[Boltzmann equation in PET-MAD, on a structure that the potential relaxed and DFT didn't] MgO₂ (space group Pnnm), temperature: 300: mean lattice thermal conductivity at 300 K by the Boltzmann equation in a learned potential = 40.00 W/(m K), lattice thermal conductivity in its best direction at 300 K by the Boltzmann equation in a learned potential = 53.42 W/(m K), lattice thermal conductivity in its worst direction at 300 K by the Boltzmann equation in a learned potential = 32.22 W/(m K), ratio of the best direction's lattice thermal conductivity to the worst's at 300 K by the Boltzmann equation in a learned potential = 1.66, mean lattice thermal conductivity with one isotope of each element at 300 K by the Boltzmann equation in a learned potential = 42.09 W/(m K), mean width of the phonons, as a share of their frequency, at 300 K by the Boltzmann equation in a learned potential = 0.8 %
[r2SCAN meta-GGA] LaNi₂Sb₂ (space group P4/nmm): calculated band gap = 0.0 eV
[DFT (PBEsol)] LuNiGa₄ (space group Cmcm), wavelength: 633, thickness: 10: mean absorption of a small sphere in water from 400 to 700 nm = 10.8 μm² per μm³, mean absorption of a small sphere in water from 700 to 1350 nm = 3.6 μm² per μm³, mean ε2 of the transitions between bands from 800 to 2500 nm = 46.8
[r2SCAN meta-GGA] Mn2Pd4InSn (space group R-3m): spin polarisation of the current = 34 %, lowest plasma frequency of any direction = 5.87 eV, highest plasma frequency of any direction = 6.47 eV, resistivity times mean free path = 10.7 10⁻¹⁶ Ω m², resistivity times mean free path, along the best axis = 10.1 10⁻¹⁶ Ω m², resistivity times mean free path, along the worst axis = 12.2 10⁻¹⁶ Ω m²